First-principles data

Formula & System & Method & Shortest O–Mo bond length between adsorbate and surface [Å] & Shortest C–Mo bond length between adsorbate and surface [Å] & Longest O-C bond length in the adsorbate [Å] & d(C–H) in the adsorbate [Å] & d(O–H) in the adsorbate [Å] \\
\hline
HCOOH adsorbed on Mo(321) with a precoverage of 2.7 CH2CHCH2 nm⁻² & lateral cell area: 1.11 nm² & rev-vdW-DF2 & 2.19 & 2.42 & 1.45 & 1.11 & 1.00 \\